Simulation summary

DD-PBE0 + transition-state theory with r2SCAN prefactors predicts that H_i in low-density a-InGaZnO4 (ρ = 5.53 g/cm³) (N = 168 atoms, sample 6) (remark: a learned potential made the glass; the activation energy is too high, to judge by measurements) has an activation energy of the defect's diffusivity (charge +1, 100 to 400 °C) of 1.26 eV and a log10 of the diffusivity's Arrhenius prefactor in cm²/s (charge +1, 100 to 400 °C) of -2.9. HISS + transition-state theory with r2SCAN prefactors gives interstitial H in amorphous Ga-Zn oxide (Ga:Zn = 1:1) (162-atom sample no. 6) (remark: a learned potential made the glass; the activation energy is too high, to judge by measurements) an activation energy of the defect's diffusivity (charge +1, 100 to 400 °C) of 1.31 eV and a log10 of the diffusivity's Arrhenius prefactor in cm²/s (charge +1, 100 to 400 °C) of -1.8. HISS + transition-state theory with r2SCAN prefactors predicts that hydrogen interstitial defect in amorphous In-Ga-Zn oxide of metal composition In:Ga:Zn = 3:1:1 (sample-averaged value) (remark: a learned potential made the glass; the activation energy is too high, to judge by measurements) has an activation energy of the defect's diffusivity (charge +1, 100 to 400 °C) of 1.35 eV. r2SCAN + transition-state theory predicts that O-site vacancy in amorphous quaternary In–Ga–Zn–O, In:Ga:Zn = 3:2:1 (N = 174 atoms, sample 8) (remark: a learned potential made the glass; not checked against measurements) has an activation energy of the defect's diffusivity (charge +2, 100 to 400 °C) of 1.27 eV and a log10 of the diffusivity's Arrhenius prefactor in cm²/s (charge +2, 100 to 400 °C) of -1.8. HSE06 + transition-state theory with r2SCAN prefactors predicts that interstitial H in amorphous In-Ga-O with an In/Ga atomic ratio of 2/1 (N = 180 atoms, sample 7) (remark: a learned potential made the glass; the activation energy is too high, to judge by measurements) has an activation energy of the defect's diffusivity (charge +1, 100 to 400 °C) of 1.41 eV and a log10 of the diffusivity's Arrhenius prefactor in cm²/s (charge +1, 100 to 400 °C) of -1.0. r2SCAN + transition-state theory gives hydrogen interstitial defect in amorphous In-Ga-Zn oxide of metal composition In:Ga:Zn = 1:3:6 (N = 154 atoms, sample 1) (remark: a learned potential made the glass; the activation energy is too high, to judge by measurements) an activation energy of the defect's diffusivity (charge +1, 100 to 400 °C) of 1.18 eV and a log10 of the diffusivity's Arrhenius prefactor in cm²/s (charge +1, 100 to 400 °C) of -1.2. HISS + transition-state theory with r2SCAN prefactors predicts that interstitial H in amorphous In-Zn oxide (In:Zn = 2:1) (168-atom sample no. 2) (remark: a learned potential made the glass; the activation energy is too high, to judge by measurements) has an activation energy of the defect's diffusivity (charge +1, 100 to 400 °C) of 1.45 eV and a log10 of the diffusivity's Arrhenius prefactor in cm²/s (charge +1, 100 to 400 °C) of -0.4. HSE06 (relaxed in HSE06) + transition-state theory with r2SCAN prefactors gives an O vacancy in amorphous In-Zn oxide (In:Zn = 5:1) (174-atom sample no. 3) (remark: a learned potential made the glass; not checked against measurements; corrected for the glass's own relaxation) an activation energy of the defect's diffusivity (charge +2, 100 to 400 °C) of 1.39 eV and a log10 of the diffusivity's Arrhenius prefactor in cm²/s (charge +2, 100 to 400 °C) of -0.4. DD-PBE0 + transition-state theory with r2SCAN prefactors predicts that oxygen vacancy (V_O) in amorphous gallium zinc oxide with Ga:Zn = 2:1 (N = 168 atoms, sample 8) (remark: a learned potential made the glass; not checked against measurements; corrected for the glass's own relaxation) has an activation energy of the defect's diffusivity (charge +2, 100 to 400 °C) of 1.44 eV and a log10 of the diffusivity's Arrhenius prefactor in cm²/s (charge +2, 100 to 400 °C) of -2.4. HISS + transition-state theory with r2SCAN prefactors predicts that an O vacancy in amorphous Ga-Zn oxide (Ga:Zn = 1:2) (156-atom sample no. 5) (remark: a learned potential made the glass; not checked against measurements) has an activation energy of the defect's diffusivity (charge +2, 100 to 400 °C) of 1.74 eV and a log10 of the diffusivity's Arrhenius prefactor in cm²/s (charge +2, 100 to 400 °C) of 0.5. r2SCAN + transition-state theory predicts that O-site vacancy in amorphous quaternary In–Ga–Zn–O, In:Ga:Zn = 1:1:4 (N = 156 atoms, sample 2) (remark: a learned potential made the glass; not checked against measurements; corrected for the glass's own relaxation) has an activation energy of the defect's diffusivity (charge +2, 100 to 400 °C) of 1.30 eV and a log10 of the diffusivity's Arrhenius prefactor in cm²/s (charge +2, 100 to 400 °C) of 0.5. HSE06 (relaxed in HSE06) + transition-state theory with r2SCAN prefactors predicts that hydrogen interstitial defect in amorphous In-Ga-Zn oxide of metal composition In:Ga:Zn = 2:3:1 (N = 174 atoms, sample 5) (remark: a learned potential made the glass; the activation energy is too high, to judge by measurements) has an activation energy of the defect's diffusivity (charge +1, 100 to 400 °C) of 1.58 eV and a log10 of the diffusivity's Arrhenius prefactor in cm²/s (charge +1, 100 to 400 °C) of -1.1. HSE06 + transition-state theory with r2SCAN prefactors predicts that hydrogen interstitial defect in amorphous In-Ga-Zn oxide of metal composition In:Ga:Zn = 10:1:1 (N = 177 atoms, sample 6) (remark: a learned potential made the glass; the activation energy is too high, to judge by measurements) has an activation energy of the defect's diffusivity (charge +1, 100 to 400 °C) of 1.21 eV and a log10 of the diffusivity's Arrhenius prefactor in cm²/s (charge +1, 100 to 400 °C) of -1.3. DD-PBE0 + transition-state theory with r2SCAN prefactors predicts that interstitial H in amorphous In2O3 (180-atom sample no. 7) (remark: a learned potential made the glass; the activation energy is too high, to judge by measurements) has an activation energy of the defect's diffusivity (charge +1, 100 to 400 °C) of 1.24 eV and a log10 of the diffusivity's Arrhenius prefactor in cm²/s (charge +1, 100 to 400 °C) of -1.5. r2SCAN + transition-state theory gives hydrogen interstitial defect in amorphous In-Ga-Zn oxide of metal composition In:Ga:Zn = 1:3:2 (N = 168 atoms, sample 5) (remark: a learned potential made the glass; the activation energy is too high, to judge by measurements) an activation energy of the defect's diffusivity (charge +1, 100 to 400 °C) of 1.42 eV and a log10 of the diffusivity's Arrhenius prefactor in cm²/s (charge +1, 100 to 400 °C) of -1.3. HISS + transition-state theory with r2SCAN prefactors gives hydrogen interstitial defect in amorphous In-Ga-Zn oxide of metal composition In:Ga:Zn = 4:2:3 (N = 168 atoms, sample 4) (remark: a learned potential made the glass; the activation energy is too high, to judge by measurements) an activation energy of the defect's diffusivity (charge +1, 100 to 400 °C) of 1.77 eV and a log10 of the diffusivity's Arrhenius prefactor in cm²/s (charge +1, 100 to 400 °C) of -0.7. HSE06 (relaxed in HSE06) + transition-state theory with r2SCAN prefactors gives O-site vacancy in amorphous quaternary In–Ga–Zn–O, In:Ga:Zn = 1:1:2 (N = 162 atoms, sample 3) (remark: a learned potential made the glass; not checked against measurements) an activation energy of the defect's diffusivity (charge +2, 100 to 400 °C) of 1.53 eV and a log10 of the diffusivity's Arrhenius prefactor in cm²/s (charge +2, 100 to 400 °C) of 0.1. HSE06 + transition-state theory with r2SCAN prefactors predicts that O-site vacancy in amorphous quaternary In–Ga–Zn–O, In:Ga:Zn = 2:1:1 (N = 171 atoms, sample 7) (remark: a learned potential made the glass; not checked against measurements; corrected for the glass's own relaxation) has an activation energy of the defect's diffusivity (charge +2, 100 to 400 °C) of 1.26 eV and a log10 of the diffusivity's Arrhenius prefactor in cm²/s (charge +2, 100 to 400 °C) of -1.4. HISS + transition-state theory with r2SCAN prefactors predicts that hydrogen interstitial defect in amorphous In-Ga-Zn oxide of metal composition In:Ga:Zn = 1:4:1 (N = 174 atoms, sample 1) (remark: a learned potential made the glass; the activation energy is too high, to judge by measurements) has an activation energy of the defect's diffusivity (charge +1, 100 to 400 °C) of 1.40 eV and a log10 of the diffusivity's Arrhenius prefactor in cm²/s (charge +1, 100 to 400 °C) of -0.8. HSE06 (relaxed in HSE06) + transition-state theory with r2SCAN prefactors predicts that oxygen vacancy (V_O) in amorphous indium gallium oxide with In:Ga = 1:2 (N = 180 atoms, sample 5) (remark: a learned potential made the glass; not checked against measurements) has an activation energy of the defect's diffusivity (charge +2, 100 to 400 °C) of 1.10 eV and a log10 of the diffusivity's Arrhenius prefactor in cm²/s (charge +2, 100 to 400 °C) of -2.0. HSE06 + transition-state theory with r2SCAN prefactors predicts that an O vacancy in amorphous In-Ga oxide (In:Ga = 3:1) (180-atom sample no. 6) (remark: a learned potential made the glass; not checked against measurements; corrected for the glass's own relaxation) has an activation energy of the defect's diffusivity (charge +2, 100 to 400 °C) of 1.29 eV and a log10 of the diffusivity's Arrhenius prefactor in cm²/s (charge +2, 100 to 400 °C) of -0.7. r2SCAN + transition-state theory predicts that interstitial H in amorphous In-Ga-Zn oxide (In:Ga:Zn = 1:2:1) (mean over samples) (remark: a learned potential made the glass; the activation energy is too high, to judge by measurements) has an activation energy of the defect's diffusivity (charge +1, 100 to 400 °C) of 1.31 eV. r2SCAN + transition-state theory predicts that hydrogen interstitial defect in amorphous In-Ga-Zn oxide of metal composition In:Ga:Zn = 4:1:1 (N = 174 atoms, sample 4) (remark: a learned potential made the glass; the activation energy is too high, to judge by measurements) has an activation energy of the defect's diffusivity (charge +1, 100 to 400 °C) of 1.39 eV and a log10 of the diffusivity's Arrhenius prefactor in cm²/s (charge +1, 100 to 400 °C) of -0.7. DD-PBE0 + transition-state theory with r2SCAN prefactors gives O-site vacancy in amorphous quaternary In–Ga–Zn–O, In:Ga:Zn = 5:1:6 (N = 162 atoms, sample 1) (remark: a learned potential made the glass; not checked against measurements; the highest saddle's energy is only estimated) an activation energy of the defect's diffusivity (charge +2, 100 to 400 °C) of 1.18 eV and a log10 of the diffusivity's Arrhenius prefactor in cm²/s (charge +2, 100 to 400 °C) of -1.4.